alpha-Al2O3 in R-3c, As on Al's site, charge -2, As relaxed off the site, no free-carrier scattering, 1e20 defects/cm³, averaged over directions / PBEsol (partly with r²SCAN force constants) + T-matrix and Boltzmann transport (remark: the same calculation in r2SCAN missed its lab check on dopants that give free carriers; the defect's scattering is probably a little low) / kL (T = 200 K): 36.3 W/mK / kL (T = 400 K): 18.2 W/mK / kL (T = 600 K): 12.9 W/mK